First-principles data

indium zinc oxide (amorphous, 1 In per 1 Zn), O atom (bonded to 4 In; 3.73 Å from the defect) at interstitial H (charge -1; as H on metal; nearest metals In at 1.9 Å, Zn at 2.0 Å, In at 2.2 Å, In at 3.0 Å and In at 3.4 Å) by r²SCAN (remark: such values missed their lab check; a learned potential made the glass; usually not the lowest form at this charge; includes a lasting rearrangement of the glass) -> ¹⁷O quadrupole coupling C_Q (eQV_zz/h) 2.92 MHz, asymmetry parameter of the nuclear quadrupole interaction 0.57
hydroxylated rutile SnO2(110), with 4.7 terminal OH and 4.7 bridging OH per nm², ordered monolayer of the aminosilane C16H37NSi (O-H* + R-SiMe2(NMe2) → O-SiMe2R* + HNMe2, R = dodecyl) by r²SCAN+rVV10 on rev-vdW-DF2 geometries (remark: this kind of calculation missed its lab check; sensitive to the slab's thickness) -> optimal packing density in terms of energy per molecule, comparing 2.33 and 3.11 2.33 molecules/nm²
Nb diffusion in bulk hcp Ru by GGA-PBEsol (remark: the same calculation in r2SCAN missed its lab check) -> activation enthalpy of diffusion, including any defect formation enthalpy 5.34 eV
oxygen-transfer redox reaction Mo(CH₂CHCHCH₂)₂(g) + N₂O(g) → MoO(CH₂CHCHCH₂)₂(g) + N₂(g) by r²SCAN-D4//ωB97X-D3(BJ) (remark: the same calculation in ωB97M-V missed its lab check on transition metals' reaction enthalpies) -> enthalpy change of the reaction at 298 K -389.0 kJ mol⁻¹
gas-phase reaction Hf(CH3O)(MeCp)2(CH3) + cyclo[NHSiH2NHSiH2] → Hf(NHSiH2NHSiH2(cyclo[C(CH3)CHCHCHCH]))(CH3O)(MeCp)(CH3), second reactant: a molecular model of a silazane ring of two Si; surface modeled: silicon nitride by ωB97X-D3(BJ) (remark: another of the model's groups binds in the highest saddle, which may lie too low; a structure keeps a stray imaginary mode) -> entropy change from separated reactants to the transition state on the singlet potential energy surface at 298 K and 1 bar -201.1 J/(mol K), ZPE contribution to ΔH‡ relative to the separated reactants on the singlet surface 6.8 kJ mol⁻¹
breaking of the silicon–silicon bond in SiH₃-SiH₃ (a molecular model of silicon) by the HF₂⁻ ion in water, 4 further explicit waters, etchant at 1 mol/L, associative path by ωB97M-V/C-PCM//B3LYP-D4 (remark: this method missed its lab check) -> Gibbs energy of activation at 25 °C taken as the largest increase from the reactants or any preceding minimum 96.3 kJ mol⁻¹, log10 of the reaction rate per bond in 1/s from the Eyring equation at 25 °C with 1 M etchant -4.1
titanium silicide (TiSi) (#62), Ptᵢ by r²SCAN (remark: not checked against measurements; it pushes an atom of Si off its site) -> dissolution energy of Pt, referenced to bulk Pt 2.93 eV
Co (#194), (0001) cleavage through a layer of interstitial F, 4.78 F per nm² or 1 per 4 primitive cells of the plane, neutral cell, cut between atomic planes 1.98 Å apart by GGA-PBEsol -> cleavage stress σ at an opening of 0.25 Å (unrelaxed) 11.0 GPa, cleavage stress σ at an opening of 0.45 Å (unrelaxed) 13.3 GPa, cleavage stress σ at an opening of 0.51 Å (unrelaxed) 13.3 GPa, cleavage stress σ at an opening of 0.65 Å (unrelaxed) 13.0 GPa, cleavage stress σ at an opening of 0.9 Å (unrelaxed) 11.1 GPa, cleavage stress σ at an opening of 1.4 Å (unrelaxed) 6.62 GPa
unmodified aluminum (111), ordered monolayer of the alcohol C10H5F17O (R-OH → RO* + ½ H2, R = 1H,1H,2H,2H-perfluorodecyl), 2.9 molecules per nm², 1 per cell by BEEF-vdW on rev-vdW-DF2 geometries (remark: not checked against measurements; a thicker slab binds a little more weakly) -> SAM formation energy per molecule vs the unfunctionalized surface and gas-phase precursor (negative if exothermic) -1.69 eV
hafnium zirconium oxide (HfZrO₄) (#7), C_O, on the O site with 2 Hf + 2 Zr neighbours at a mean 2.19 Å, net spin 1 μB at charge -1 and 0 μB at charge -2 by HISS (remark: one charge is never the lowest (negative U)) -> ΔQ in the one-dimensional configuration coordinate diagram (-1/-2) 2.63 amu^½ Å, largest shift in atomic position between the relaxed -1 and -2 charge states 0.11 Å
As-vacancy defect near the interface of pseudomorphically strained Al₀.₂₅Ga₀.₇₅As on GaAs(001), 0.7 Å into the GaAs from interface 1, at a site bonded to 4 Ga by HSE (remark: one site in one model; this method missed its lab check; includes rebonding) -> ΔQ = (Σ m_i ΔR_i²)^½ between charge states +1 and -1 14.3 amu^½ Å
silicon-rich hydrogenated amorphous silicon nitride (SiN:H) with 13% H (modelled as Si52N56H16), reaction Si-Si + HCl → Si-Cl + H-Si of one molecule with one Si-Si bond, at one 2.28 Å bond picked as typical, with the attacked Si bonded to 2 N and 2 Si, and the leaving Si to 2 N and 2 Si at angles of 86°, 102° and 119° to the bond by r²SCAN on r²SCAN+rVV10 geometries (remark: the same calculation in r2SCAN+rVV10 missed its lab check on reaction energies; the glass is a bond-switching model; other bonds change too; the attacked bond doesn't fully break) -> energy of the product minus that of the free molecule plus the empty glass 1.00 eV